Computed values

Crystal & Case & Theory & Remark & Sn(attacked)–O(leaving) distance [Å] & Distance between the attacked Sn and the F of the molecule [Å] & Distance between the F of the molecule and the transferred H [Å] & Leaving O–transferred H separation [Å] \\
\hline
SnO$_2$ (amorphous) & reaction Sn-O + HF → Sn-F + H-O of one molecule with one Sn-O bond, product state at one 2.05 Å bond chosen for a low-energy transition state, attacked Sn bonded to 5 O, leaving O bonded to 3 Sn at 106° and 126° to that bond & r2SCAN+rVV10 & a learned potential made the glass; other bonds change too; the molecule falls apart with no barrier; the attacked bond doesn't fully break & 2.28 & 2.31 & 1.79 & 0.98 \\